Computed values

Q: What does ωB97X-D3(BJ) give for gaseous CHBrI (name: bromoiodomethyl radical)?
A: The unpaired spin population on bromine from Hirshfeld analysis is 0.16 and the unpaired spin population on iodine from Hirshfeld analysis is 0.15.